* F-covered monoclinic ZrO₂(-111), 18.0 F atoms/nm², ligand transfer F* + AlCl(CH3)2 → Cl* + AlF(CH3)2, which hands Cl to a top Zr atom (originally bonded to 5 F and 3 O; already with 1 Cl in place of as many F), 1.33 nm² slab cell: r²SCAN+rVV10 (remark: the starting surface has a lower form; the surface is metastable, as it has a lower form) change in zero-point energy from the adsorbed state to the transition state -0.01 eV, zero-point energy correction to the transition-state energy, relative to the separated reactants 0.05 eV, change in zero-point energy on adsorption, before reaction 0.06 eV
* SiH3SiH2 adsorbed on Ru(0001) precovered with 3.1 Me-amd per nm², 1.59 nm² cell, Me-amd: N,N'-dimethylacetamidinate: optB88-vdW//rev-vdW-DF2 (remark: the same calculation in rev-vdW-DF2 missed its lab check on clean surfaces; an adsorbate has partly split; an adsorbed state may be short-lived; the clean surface's cell may differ in width) ΔΔE_ads vs. clean surface (positive = weaker binding) 1.45 eV
* protolysis reaction RhCl₃(g) + CH₃CH(CH₃)OH(g) → Rh(CH₃CH(CH₃)O)Cl₂(g) + HCl(g): collision-limit rate theory on PBE0-D3(BJ)//ωB97X-D3(BJ) (remark: the same calculation in ωB97M-V missed its lab check on rates; no saddle was found, and the real rate may be far lower; a ground state's spin is unsure) upper bound on log10(k∞/cm³ molecule⁻¹ s⁻¹) at 100 °C -11.9, upper bound on log10(k∞/cm³ molecule⁻¹ s⁻¹) at 200 °C -11.8, upper bound on log10(k∞/cm³ molecule⁻¹ s⁻¹) at 300 °C -11.6, upper bound on log10(k∞/cm³ molecule⁻¹ s⁻¹) at 400 °C -11.6
* hydroxylated monoclinic HfO2(-111), with 2.3 terminal OH and 2.3 bridging OH per nm², band of the bend of OH bonded to two Hf (the higher in wavenumber of 2 such; 3 modes per cell) at the reacting site before the step O-H* + TiCl4 → O-TiCl3* + HCl, 1.3 nm² cell: GGA-PBEsol (remark: not checked against measurements) infrared intensity per cell for polarization perpendicular to the surface 1.4 km/mol
* elementary step CH₃C(O)₂CHC(CH₃)O* + * → CH₃C(O)₂CHC(CH₂)O* + H* on Ir(100): harmonic transition-state theory on r²SCAN+rVV10//rev-vdW-DF2 (remark: the same calculation in rev-vdW-DF2 missed its lab check on barriers) log10 of the forward rate constant in s⁻¹ at 200 °C 10.9, log10 of the forward rate constant in s⁻¹ at 300 °C 11.3, log10 of the forward rate constant in s⁻¹ at 400 °C 11.6, log10 of the reverse rate coefficient in s⁻¹ per surface site at 300 °C, for unit coverages of the reacting species 2.9
* interstitial oxygen close to the interface of o-Hf₀.₅Zr₀.₅O₂(100) with amorphous Al₂O₃, 0.6 Å into the orthorhombic Hf0.5Zr0.5O2 from interface 1, bonded to 1 Hf + 1 O + 1 Zr at charge 0, bonded to 2 Al + 1 Hf + 1 Zr at charge -2, Fermi level at the VBM of orthorhombic Hf0.5Zr0.5O2, against O2 molecules: r²SCAN (remark: one site in one model; the defect moves or rebonds away from this site; not checked against measurements) formation energy, charge state -1 3.00 eV
* adsorbed TaCl₅ reacting with adsorbed H to give adsorbed TaCl₄ plus adsorbed HCl on the Si-terminated (10-12) surface of TaSi₂ precovered with 13.8 H per nm², slab cell with a surface area of 1.53 nm²: optB88-vdW//rev-vdW-DF2 (remark: the same calculation in rev-vdW-DF2 missed its lab check on clean surfaces' barriers; the surface itself rearranges; the layer rearranges into a higher form than its reference, and a lower one may exist; the barrier may be too low, as DFT didn't follow the whole path; DFT didn't follow the whole path) Ea relative to separately adsorbed reactants 1.92 eV
* V_O near the SiO₂/Al₀.₂₅Ga₀.₇₅N interface on the polar faces of Al₀.₂₅Ga₀.₇₅N, 3.6 Å deep in a-SiO₂ beyond interface no. 1 (metal-polar Al₀.₂₅Ga₀.₇₅N(0001)), site bound to 2 Si: HSE (remark: one site in one model; shallow levels aren't counted) charge state with minimum formation energy at the Al₀.₂₅Ga₀.₇₅N VBM 2 e, stable charge state for the Fermi level at the Al₀.₂₅Ga₀.₇₅N conduction band minimum 0.00 e
* alpha-quartz SiO2 in P3221, C on O's site next to Ga on Si's site, in its lowest form at each charge: r²SCAN (remark: the supercell may bias an open shell's anisotropy; not checked against measurements) slope of the defect formation energy versus biaxial strain in the (001) plane (tensile positive) for charge state 0 94 meV/%, dE_f/dε for uniaxial stress ∥ [100] (ε > 0 in tension, q = 0, min. over orientations) -38 meV/%, strain derivative of the defect formation energy for uniaxial stress along [100] (tensile strain positive), charge state 0, maximum over defect orientations 119 meV/%
* amorphous Ga-Zn oxide (Ga:Zn = 2:1), Ga atom (bonded to 4 O; 3.23 Å from the defect) at an O vacancy (charge +2; the missing O was bonded to 2 Ga and 2 Zn; nearest metals Ga at 2.2 Å, Zn at 2.4 Å, Ga at 2.4 Å, Zn at 2.7 Å and Zn at 2.8 Å): r²SCAN (remark: such values missed their lab check; a learned potential made the glass) C_Q (e²qQ/h) of ⁷¹Ga 17.1 MHz, η (EFG) 0.22
* clean Ge(100)-p(2×2) with buckled dimers, surface Ge atom (bonded to 3 Ge, and to C of the adsorbate; 0.7 Å below the adsorbate-free surface's top heavy atom) beside reacted W(CO)6 (split into C5O5W (on Ge) and CO (on Ge)), 0.78 nm⁻² coverage: HSE06 ΔSCF on r²SCAN+rVV10 geometries (remark: its lab check passed, but had no case like this; a 3p hole stands in for the 3d one; other products may be lower) Ge 3d5/2 binding energy (referenced to the vacuum level of the adsorbate-free surface, calibrated to one measured line) 34.47 eV, Ge 3d5/2 BE shift from the substrate signal 0.65 eV
* MoS₂ 5-layer with stacking sequence AbA/BcB/CaC/BcB/CbC, stacking sequence read from the bottom up, capital letters denote anions: rev-vdW-DF2 (remark: not checked against measurements; this method probably binds layers somewhat too strongly) interlayer binding energy per interface 22.69 meV/Å^2